Simulation summary

| formula | space group | system | theory | work function [eV] |
|---|---|---|---|---|
| (0 0 1)-oriented Mo₆NbTa₂W₃ surface | Immm, no. 71 | thickness t = 6.7 Å | HSEsol | 4.87 |